Within PET-OMat-S (machine-learned potential), MnPt5 intermetallic in Cmmm, No. 65 (-2% biaxial strain in the (010) plane) is found to have an energy relative to the unstrained cell of 8.804 meV/atom and a mean in-plane stress, positive in tension of -4.997 GPa.
Mg5SeTe4 in I-4m2, No. 119 (-1% biaxial strain in the (001) plane) was studied in PBEsol+SOC, where its energy relative to the unstrained cell equals 0.684 meV/atom and its mean in-plane stress, positive in tension equals -0.348 GPa.
Cd3Hg2S5 in R3m (-3% uniaxial strain along [0001]) was studied in r2SCAN+D3(BJ), where its energy relative to the unstrained cell equals 4.360 meV/atom and its uniaxial stress, positive in tension equals -1.786 GPa.
zirconium tin platinum sulfide (ZrSnPtS6) in P3m1, No. 156 (+2.25% shear strain between [1-100] and [0001]) was studied in optPBE-vdW, where its energy relative to the unstrained cell equals 0.297 meV/atom and its shear stress equals 0.176 GPa.
Ir2SbAsSe2 in P2_1, No. 4 (-2.25% uniaxial strain along [001], other dimensions held) was studied in r2SCAN, where its energy relative to the unstrained cell equals 9.915 meV/atom and its uniaxial stress, positive in tension equals -7.639 GPa.
fcc Ir in Fm-3m, No. 225 (+1.6% biaxial strain in the (111) plane, other dimensions held) was studied in MEAM (force field), where its energy relative to the unstrained cell equals 19.55 meV/atom and its mean in-plane stress, positive in tension equals 13.18 GPa.
Within PBEsol, Ga5AlP2As4 in R3, No. 146 (+3.6% uniaxial strain along [1-100]) is found to have an energy relative to the unstrained cell of 9.826 meV/atom and a uniaxial stress, positive in tension of 3.927 GPa.
Within SevenNet-0 (machine-learned potential), strontium thorium chloride (SrThCl6) in R-3, No. 148 (+0.75% shear strain between [11-20] and [0001]) (remark: doubtful: it relaxed to a cell whose proportions differ from the given one's by over 8%) is found to have an energy relative to the unstrained cell of 0.035 meV/atom and a shear stress of 0.042 GPa.
barium hafnium selenide (Ba2HfSe4) in I4/mmm, No. 139 (+1% biaxial strain in the (001) plane) was studied in PBEsol, where its energy relative to the unstrained cell equals 1.920 meV/atom and its mean in-plane stress, positive in tension equals 1.133 GPa.
Within AM05, LuIr intermetallic in P6_3/mmc, No. 194 (-2.4% uniaxial strain along [0001]) (remark: doubtful) is found to have an energy relative to the unstrained cell of 4.517 meV/atom.
Within LDA, hcp Au in P63/mmc (+0.5% uniaxial strain along [11-20]) (remark: doubtful: the k-mesh, or the interpolation on it, may be too coarse) is found to have an energy relative to the unstrained cell of 0.178 meV/atom and a uniaxial stress, positive in tension of 0.554 GPa.
potassium yttrium sulfide (KYS2) in R-3m, No. 166 (+2% biaxial strain in the (11-20) plane) was studied in LDA, where its energy relative to the unstrained cell equals 6.057 meV/atom and its mean in-plane stress, positive in tension equals 2.011 GPa.
CsRb3H4Se4 in P1, No. 1 (-1% uniaxial strain along [100]) was studied in r2SCAN, where its energy relative to the unstrained cell equals 0.285 meV/atom and its uniaxial stress, positive in tension equals -0.303 GPa.
tantalum titanium niobium silicide (TaTiNb4Si4) in P4/m, No. 83 (+0.5% biaxial strain in the (001) plane) was studied in SevenNet-0 (machine-learned potential), where its energy relative to the unstrained cell equals 0.524 meV/atom and its mean in-plane stress, positive in tension equals 1.032 GPa.
Within LDA, CuAg2C3N3S3 in Cm, No. 8 (+3.6% biaxial strain in the (001) plane, other dimensions held) is found to have an energy relative to the unstrained cell of 10.58 meV/atom and a mean in-plane stress, positive in tension of 2.293 GPa.
Within PET-OMat-S+D3(BJ) (machine-learned potential), tetragonal rutile SnO2 (-2.4% biaxial strain in the (100) plane) is found to have an energy relative to the unstrained cell of 11.66 meV/atom and a mean in-plane stress, positive in tension of -6.717 GPa.